- Zn2MgO3 [R3], In incorporated on the Zn sublattice (site 2 of 2), 1 in 8: MS2 (remark: doubtful: it includes the strain energy of another functional's geometry) substitutional energy 0.98 eV
- SnAlY2Si2 [C2/m]: PBE D(E) averaged from about 0.2 eV below to about 0.2 eV above EF 0.381 states/eV per atom
- Nb2TaCN2 [Imm2], (010) surface plane, 4.4 Å film: r2SCAN (remark: doubtful: it includes the strain energy of another functional's geometry) surface energy γ 1.16 J/m²
- As4Te3Se3, sheet: PBEsol calculated band gap 0.99 eV
- ordered AlP0.75As0.25 [Cm], (010) surface plane, 3.9 Å film: PBEsol EA 3.85 eV
- Co3Fe2 [I4/mmm], neutral Co monovacancy (14-fold site), 25-atom cell: rSCAN D(E) averaged from about 0.4 eV below to about 0.4 eV above EF 0.460 states/eV per atom, electron spin polarization in an energy window around EF -41.95 %, total magnetization of the cell 53.85 μ_B, largest single-site spin moment (m_max) 3.007 μ_B
- orthorhombic zinc germanium nitride: HSE06@PBE calculated band gap 3.01 eV; vs experimental value: band gap 3.2 eV
- orthorhombic nickel germanide, (010) surface plane, 5.2 Å film: r2SCAN (remark: doubtful: it includes the strain energy of another functional's geometry) surface energy γ 1.52 J/m²
- Sr-122 [I4/mmm]: r2SCAN (remark: doubtful) D(E) averaged from about 0.2 eV below to about 0.2 eV above EF 0.610 states/eV per atom
- ordered Hf0.75Zr0.25Se2 [P2/m], As incorporated on the Se sublattice (site 2 of 4), 1 in 16: r2SCAN+rVV10 calculated largest Eg near the Fermi energy 0.404 eV, calculated E_LUMO − E_HOMO 0.000 eV
- Sn2KRbO3 [R-3m], neutral O monovacancy, under +1% of biaxial strain in the (0001) plane (on the ordered crystal's own axes), 28-atom cell: PBE+D3(BJ) calculated largest Eg near the Fermi energy 0.354 eV, calculated E_LUMO − E_HOMO 0.354 eV
- AlGaZnO4 [Imma]: LDA calculated band gap 3.18 eV